Q: What does DFT (r2SCAN) give for a neutral Nb antisite on the Hf site in ordered HfTa₁.₅Nb₀.₅N₃ (space group P6̄m2) (48-site supercell)?
A: The density of states within about 0.4 eV of the Fermi level is 0.263 states/eV per atom.